Calculated properties

1. Al₃As₂InN₂(11-20) surface in P3m1, no. 156, 7.3 Å film: PET-OMat-S (machine-learned potential) surface energy σ 0.34 J/m²
2. LiRhSe₂(10-10) surface in P-3m1, no. 164, 6.5 Å film: PBEsol surface energy σ 0.82 J/m²
3. AlSiSrZn₂(100) surface in I4mm, no. 107, 8.5 Å film: r²SCAN+D3(BJ) surface energy σ 1.17 J/m²
4. HfZrRuRh in F-43m, (110) surface, 9.1 Å film: r2SCAN surface energy σ 1.79 J/m²
5. Ag₃Mg₄Rh₂(10-10) surface in P-3m1, no. 164, 11.5 Å film: PBEsol surface energy σ 1.53 J/m²
6. AgCu₂In₂Ni(11-20) surface in P3m1, no. 156, 6.6 Å film: HSE06 (remark: doubtful: it includes the strain energy of another functional's geometry) surface energy σ 1.05 J/m²
7. In₆LaNi₄(001) surface in I-42m, no. 121, 4.7 Å film: HSE06 (remark: doubtful: it includes the strain energy of another functional's geometry) surface energy σ 1.18 J/m²
8. LuO₃Y(11-20) surface in R3c, no. 161, 5.7 Å film: PBEsol surface energy σ 1.19 J/m²